Simulation summary

La₂Rh₃PtP₄ (C222), neutral C in an interstitial position (Cᵢ), vs. pure elements, 30 atoms/cell | DFT (r2SCAN) | energy of formation 2.21 eV
CsRbK2PdPtTe4 (P1) | DFT (r2SCAN) (remark: doubtful) | mh* (harmonic average over directions) 0.809 mₑ
Ta2RuSi2 (C2/m), (001) surface, 7.9 Å film | r2SCAN+rVV10 | electron work function 4.28 eV
Ti₂Cr₂CuTe₈ (Imm2) | vdW-DF-C09 (remark: doubtful: it includes the strain energy of another functional's geometry) | E_mix (ref. Ti₄CuTe₈ and Cr₄CuTe₈, both F-43m) -2.891 meV atom⁻¹
MgIrP (100) surface (Pnma), 12.7 Å thick | DFT (PBEsol) | electron work function 4.51 eV
Co8Cu (I4/mmm), neutral Co vacancy (next to 11 Co and 1 Cu), 27-atom cell, Cu-rich | MACE-MPA-0 (machine-learned potential) | energy of formation 1.68 eV
FeRhPd (P4/nmm) | DFT (PBEsol) (remark: without LO-TO splitting) | highest Γ-point phonon frequency 265 cm⁻¹
La₄Pd₂Ag₅ (100) surface (P2/m), 22.1 Å thick | DFT (r2SCAN) | N(E) within ~0.2 eV of EF 0.703 states/eV per atom
Zr₂TiS₆ (P-3m1) | DD-PBE0 | calculated maximum bandgap in the neighbourhood of the Fermi energy 0.905 eV | calculated energy separation between the highest filled and lowest empty states 0.905 eV
Ba₃LiZn₂Cd₃Ga₆ (C2) | PET-OMAD-S (machine-learned potential) | VRH shear modulus G 21.36 GPa | VRH Young's modulus 54.71 GPa | largest normal-mode wavenumber at the simulation cell's Brillouin-zone center 322.5 cm⁻¹ | E_mix (ref. BaZnCdGa₂ and BaLiCdGa₂, both Imm2) -0.747 meV atom⁻¹ | Hill-averaged Poisson ratio 0.281 | longitudinal sound velocity vl (polycrystalline) 3.342 km/s
Ti₂NbIn (Fm-3m) | MS-PBEl | calculated band gap 0.00 eV
Zr₇TaC₄N₄ (Pm) | DFT (r2SCAN) | enthalpy of formation -1.32 eV atom⁻¹
Rh3Cu (I4/mmm), (100) surface, 7.5 Å film | HSE03 (remark: doubtful: it includes the strain energy of another functional's geometry) | surface formation energy 2.23 J m⁻²
L12 Ni₃Fe (Pm-3m), Bi incorporated on the Ni sublattice (BiNi), 1 out of 24 | AM05 (remark: doubtful: it includes the strain energy of another functional's geometry) | substitutional energy 2.15 eV
CrTiVSe₄ (P1), neutral vanadium antisite on the Ti site, vs. pure elements, 35 atoms/cell | r2SCAN+rVV10 (remark: doubtful: it includes the strain energy of another functional's geometry) | energy of formation 0.71 eV
LaRh₂Pt₃ (Cmmm) | HSE12s | volume 17.9 Å³/atom
IrBiS (100) surface (Pca2₁), 12.3 Å thick | r2SCAN+rVV10+SOC | calculated Eg (direct) 0.302 eV
LaRu₂GeP (100) surface (I4mm), 4.1 Å thick | DFT (LDA) (remark: doubtful) | N(E) within ~0.2 eV of EF 0.862 states/eV per atom
Sb₃Te₂ (R-3m), neutral missing Sb atom (VSb) (6-fold site), cell size N_atoms = 65 | SOGGA | N(E) within ~0.4 eV of EF 0.585 states/eV per atom
RhPd2In4 (I4/mmm), neutral Pd-on-In antisite, 28-atom cell, from the pure elements | DFT (PBEsol) | energy of formation -0.03 eV
YSc₄AlN₆ (C2/m), Hf incorporated on the Sc sublattice (HfSc) (site 1 of 2), 1 out of 16 | DFT (r2SCAN) | a 10.04 angstrom | cell parameter along the b axis 4.548 angstrom | cell parameter along the c axis 6.381 angstrom | ⟨d⟩ from the doped site to its 6 NNs 2.237 angstrom | change in average atomic volume -0.060 %
Fe₃Al₂Si₃ (P-1), Ta incorporated on the Al sublattice (TaAl) (13-fold site), 1 out of 8 | DFT (PBEsol) (remark: doubtful: the cell isn't fully relaxed) | total spin moment ms of the cell 0.387 Bohr magnetons | maximum site-projected spin moment 0.097 Bohr magnetons
Na₃Ca₃AlSb₄ (P6₃mc), neutral H in an interstitial position (Hᵢ), cell size N_atoms = 44 | DFT (LDA) (remark: doubtful) | total spin moment ms of the cell 0.001 Bohr magnetons | maximum site-projected spin moment 0.000 Bohr magnetons
IrRh₂Ni₂Al₅ (11-20) surface (R3m), 8.3 Å thick | DFT (PBEsol) | electron work function 4.97 eV